Computed values

According to r²SCAN, Pb4CGe3 (space group P-4m2) (remark: without LO-TO splitting) has a top optical phonon of 382 cm⁻¹.
According to r²SCAN, LuInSe2 (space group Cm) (remark: doubtful) has a mean electron mass of 0.41 electron masses.
According to r2SCAN+D3(BJ), BSF (space group R3m) (remark: doubtful: two programs disagree under rev-vdW-DF2) has a lattice constant c of 14.93 Å.
At the HSE06 level, Ti2Ge (space group P4/nmm) (remark: doubtful: it includes the strain energy of another functional's geometry) shows an energy of formation of -0.63 eV per atom.
At the HSE06 level, CsRbThSnS4 (space group P2/m) shows a volume of 30.7 Å³ per atom.
At the GGA-PBEsol level, RbBTiO4 (space group F-43m) shows an energy of formation of -2.72 eV per atom.
According to GGA-PBEsol, NiZrO3 (space group R-3) has a volume of 11.1 Å³ per atom.
According to SOGGA11, ordered Cd0.2Hg0.8S0.2Te0.8 (space group Imm2) has an energy of formation of -0.31 eV per atom.
According to r²SCAN, VIr2Rh (space group P4/mmm) ((110)-plane biaxial strain: +1%) (remark: without LO-TO splitting) has a top optical phonon of 214 cm⁻¹.
According to HSE06, Si3Ge4 (space group R-3m) has a calculated smallest direct gap of 1.440 eV.
According to r²SCAN, Ba2InO3Br (space group P4/nmm) (+2% biaxial strain in the (001) plane, other dimensions held) (remark: without LO-TO splitting) has a top optical phonon of 581 cm⁻¹.
At the LDA level, anti-NiAs-type NbN shows a density of states within about 0.2 eV of the Fermi level of 0.202 states/eV per atom and a mean Fermi velocity of 4.862 10⁵ m/s.
According to r²SCAN, Co7Al (space group Fm-3m) (uniaxially strained by +0.75% along [001]) has a volume of 11.1 Å³ per atom.
According to SevenNet-l3i5 (machine-learned potential), ordered In0.5Ga1.5Sb (space group P-3m1) has a volume of 24.7 Å³ per atom.
At the HISS level, Sr2ZnCuO4 (space group Amm2) shows a largest spin moment on one atom of 0.772 μB and an energy of mixing from SrZnO2 and SrCuO2 in the Cmcm structure of -4.534 meV/atom.
At the rev-vdW-DF2 level, LaYRu2Co2B4 (space group C222) (uniaxially strained by +1.5% along [100]) shows a calculated band gap of 0.00 eV.
According to MACE-MPA-0 (machine-learned potential), Pb4Zn2SnTe7 (space group R3m) has a volume of 32.9 Å³ per atom.
At the PET-OMat-S (machine-learned potential) level, Zr3Au6Fe2Co (space group C2/m) (in the Zr3Ir6Fe2Co lattice) (remark: without LO-TO splitting) shows a top optical phonon of 272 cm⁻¹.
According to PBEsol+D3(BJ), ordered GaSe0.5S0.5 (space group C2/m) (remark: doubtful: it includes the strain energy of another functional's geometry) has an energy of formation of -0.60 eV per atom.
At the Stillinger-Weber (force field) level, ordered Cd0.5Zn0.5Se0.25Te0.75 (space group P3m1) shows a volume of 29.5 Å³ per atom.
According to MACE-MPA-0 (machine-learned potential), NbCd2 (space group P6/mmm) has a shear modulus (Hill average) of 43.00 GPa, a Young's modulus (Hill average) of 113.4 GPa, an elastic constant C11 of 172.9 GPa, an elastic constant C12 of 80.53 GPa, an elastic constant C13 of 62.93 GPa and an elastic constant C33 of 179.0 GPa.
At the rVV10 level, GaF (space group Imma) shows a density of 4.181 g/cm³, a mean distance to the nearest neighbour of 2.026 Å, a lattice constant a of 4.356 Å, a lattice constant b of 4.861 Å, a lattice constant c of 6.658 Å and a mean distance from the F site to its 2 nearest neighbours of 2.147 Å.
According to AFQMC, H2InBr5 (space group P1) has a cohesive energy of 2.387 eV/atom.
According to rev-vdW-DF2, Y3Ag2Al (space group P4/mmm) has an energy of formation of -0.40 eV per atom.